V4Pt2CN (space group P-3m1) by DFT (r2SCAN) (remark: the magnetic order is undecided) -> net magnetic moment μ 0.00 μ_B/atom
O16 P2 S1 Sb4 Si1 (space group Cm, no. 8), NSP calculation by vdW-DF-cx -> calculated energy gap 3.92 eV
Bi1 O3 Tl1 (space group R3c, no. 161), (10-10) surface plane by r²SCAN+rVV10 -> CBM depth below vacuum (semi-local functional) 4.11 eV, semi-local DFT ionization potential (IP) 5.90 eV
La4 Pt1 Te3 (space group Cmmm, no. 65), neutral Pt-site vacancy (V_Pt), Pt-rich conditions by DFT (r2SCAN) -> formation energy 3.01 eV